{"compound": "ordered Mg0.5Hg0.5Te(11-20)", "space_group": "R3m, #160", "system": "4.6 Å film", "method": "HSE06@PBE", "CBM depth below vacuum [eV]": 3.27}
{"compound": "intermetallic ThAl2(11-20)", "space_group": "P6/mmm, #191", "system": "11.0 Å film", "method": "r²SCAN", "N(E) within ~0.2 eV of EF [states/eV per atom]": 0.583}